{"compound": "YAg₂Al", "space_group": "Fm3̄m", "system": "(110) face, 9.5-Å-thick slab", "method": "HISS", "calculated E_gap [eV]": 0.0}
{"compound": "Ta2WSi2", "space_group": "P4/mbm", "system": "(101) surface, 12.4 Å film", "method": "HSE", "electronic density of states near the Fermi level (within about 0.2 eV) [states/eV per atom]": 0.396}